We ran r2SCAN+rVV10 on Cr₂F₅O (space group Fdd2, orthorhombic) and found that its net magnetization is 0.62 μ_B/atom.

When Ba₂O₆SnTc (space group Fm-3m, cubic) is calculated with r2SCAN, the net magnetization is 0.00 μ_B/atom.

When CCa₂Mn₂N₄ (space group R-3m, rhombohedral) is calculated with r2SCAN+rVV10, the net magnetization is 0.00 μ_B/atom.

We ran r2SCAN on Fe₇NiRh (space group R3, rhombohedral) and found that its net magnetization is 2.38 μ_B/atom.

We ran r2SCAN on AuMn₄ (space group I4/mmm, tetragonal) and found that its net magnetization is 0.00 μ_B/atom.

We ran r2SCAN+rVV10 on SnTe₂Tl₂ (space group P1, triclinic) and found that its net magnetization is 0.00 μ_B/atom.

We ran r2SCAN+U on Co₂K₂O₅ (space group Aea2, orthorhombic) and found that its net magnetization is 0.00 μ_B/atom.

We ran r2SCAN+rVV10 on Cs₂O₂ (space group Immm, orthorhombic) and found that its net magnetization is 0.00 μ_B/atom.